We ran r2SCAN+D4 on 2H-niobium disulphide (remark: the magnetic order is undecided) and found that its net spin moment is 0.26 μB per atom.

We ran r2SCAN meta-GGA on HfNbB2 (space group P4/mmm) and found that its net spin moment is 0.00 μB per atom.

We ran r2SCAN meta-GGA on Ag5Sn2Cl9 (space group I4/mmm) and found that its net spin moment is 0.00 μB per atom.

When TlNbS3 (space group Cmc21) is calculated with r2SCAN meta-GGA, the net spin moment is 0.00 μB per atom.

When ScMgNiAl (space group Cmc21) is calculated with r2SCAN meta-GGA, the net spin moment is 0.00 μB per atom.

When Cs3Li2Cl5 (space group P-4m2) is calculated with r2SCAN+rVV10, the net spin moment is 0.00 μB per atom.

We ran r2SCAN meta-GGA on MnPdAl (space group P63/mmc) and found that its net spin moment is 1.34 μB per atom.

When FeV2Se4 (space group Cm) is calculated with r2SCAN meta-GGA, the net spin moment is 0.00 μB per atom.